Calculated properties

Compound, Space group, System, Theory, Remark, Result
AlB2-type uranium diboride, -, "(101̄1) surface plane, 11.0 Å thin film", HISS, doubtful: it includes the strain energy of another functional's geometry, surface formation energy 2.66 J m⁻²
AlInSc₂N₄, P4/mmm, "(110) surface plane, 8.9 Å thin film", HSE12, -, electron affinity (EA) 2.75 eV
KH8N3, C2221, "neutral H vacancy (site 1 of 4), 48-atom cell", DFT-PBEsol, -, calculated occupied-unoccupied gap 0.569 eV
D88 pentatitanium trisilicide, -, "substitutional Al impurity at the Si site (AlSi), substituted fraction x = 1/18", DFT-PBEsol, -, substitution energy E_sub 1.57 eV
GaMg₃Ca₂, R3̄m, "substitutional Si impurity at the Ga site (SiGa), 25% Si doping", rev-vdW-DF2, -, electronic density of states near the Fermi level (within about 0.4 eV) 0.629 states/eV per atom
Ta3Mo, P21/m, -, PBEsol+DMFT, -, maximum dynamically screened moment of a d shell in the paramagnetic state 0.069 Bohr magnetons; maximum instantaneous local moment of a d shell 1.713 Bohr magnetons; QP mass enhancement 1.018
AgYS₂, C2, "(100) surface plane, 10.0 Å thin film", DFT (r2SCAN), -, electron affinity (EA) 4.03 eV
HfZrRuCo, F-43m, -, DFT (LDA), -, calculated E_gap 0.00 eV
La5Ag2Zn, I4/mcm, "neutral La-on-Ag antisite, 32-atom cell", AM05, -, electronic density of states near the Fermi level (within about 0.4 eV) 1.197 states/eV per atom
NiPd₃Fe₄, C2/m, "(010) surface plane, 6.8 Å thin film", r2SCAN+rVV10, -, electronic density of states near the Fermi level (within about 0.2 eV) 0.791 states/eV per atom; max. atomic spin moment ms 3.355 Bohr magnetons
CaSr₂BaTe₄, P2/m, "substitutional Sb impurity at the Te site (SbTe) (next to 1 Ba, 2 Ca and 3 Sr), substituted fraction x = 1/16", r2SCAN+D3(BJ)-ATM, -, net spin magnetic moment per cell 1 Bohr magnetons; max. atomic spin moment ms 0.527 Bohr magnetons
B2 RhAl, Pm-3m, "Li substituting for Al, 1 in 16", optB88-vdW, doubtful: it includes the strain energy of another functional's geometry, substitution energy E_sub 0.29 eV